First-principles data

Formula; Symmetry; System; Functional; Remark; Result
AgBiSF2; Cmcm; -; PBE0+SOC; -; volume 20.2 Å³/atom
CoZn3; I4/mmm, tetragonal; -; PBEsol; without LO-TO splitting; highest zone-center phonon 230 cm-1
V2CGe; P6_3/mmc, hexagonal; -; PBEsol; -; volume 11.5 Å³/atom
Sr2ScAlO6; Fm-3m, cubic; -; LDA; -; formation energy -3.34 eV/atom
L21 HfCo2Ga; -; -2% strain applied along the [111] axis; MACE-MPA-0 (machine-learned potential); -; lowest optical phonon at the zone centre (negative if imaginary) 186.4 cm⁻¹
Cu2CdPbS2Se2; Fmm2; -; r2SCAN; -; "density 5.859 g/cm³; mean distance to the nearest neighbour 2.403 Å; lattice constant a 8.128 Å; lattice constant b 8.175 Å; lattice constant c 11.41 Å; mean distance from the Pb site to its 4 nearest neighbours 2.661 Å"
Cs2CuAuBr6; I4/mmm, tetragonal; -; PBEsol; -; lowest optical phonon at the zone centre (negative if imaginary) 34.83 cm⁻¹
Na3CrH6; R-3; -; PET-OMat-S (machine-learned potential); without LO-TO splitting; highest zone-center phonon 1644 cm-1
ZrNi2P2; I4/mmm; -; SCAN; -; density of states within about 0.2 eV of the Fermi level 0.344 states/eV per atom
K3CrMo2O6; C2/m, monoclinic; -; PBEsol; not the ground state; mean distance from the K site to its 6 nearest neighbours 2.576 Å
Ni2AuAg; Fm-3m, cubic; -; MACE-MPA-0 (machine-learned potential); without LO-TO splitting; highest zone-center phonon 175 cm-1
MgLa2SiO6; R-3, rhombohedral; fixed MgY2SiO6 cell; r2SCAN50+SOC; -; theoretical band gap 8.61 eV
KNaPH; P3m1, trigonal; -; MACE-MPA-0 (machine-learned potential); -; formation energy -0.36 eV/atom
Zn2GeSiP4; I-4, tetragonal; -; HSE06; -; theoretical band gap 1.91 eV
SnGeC3Si; Cm, monoclinic; -; SevenNet-0 (machine-learned potential); -; volume 12.8 Å³/atom
KNa2PO3S; Cm, monoclinic; -; r2SCAN; -; static dielectric constant 6.5
Mg2GaSi; Amm2, orthorhombic; -1.5% strain applied along the [100] axis; r2SCAN; -; volume 19.0 Å³/atom
CaAgPO4; I-4, tetragonal; -; r2SCAN; -; volume 16.5 Å³/atom
SrAgCuGe2; I-4m2, tetragonal; -; revTPSS; -; theoretical band gap 0.00 eV
AsN2F5; Immm, orthorhombic; -; HSE06+D3(BJ); -; formation energy -1.58 eV/atom
Sc2C; I4_1/amd, tetragonal; fixed Sc2O cell; PBEsol; -; resistivity at 300 K 44.3 μΩ cm
K4InI3Br2; C2/m, monoclinic; +1% strain applied along the [010] axis; HSE06; -; theoretical smallest direct gap 3.406 eV
LiAgB2Se4; I-4, tetragonal; -; PBEsol; -; formation energy -0.32 eV/atom
F; C2/m, monoclinic; at a pressure of 3 GPa; DD-r2SCANH; -; theoretical band gap 10.52 eV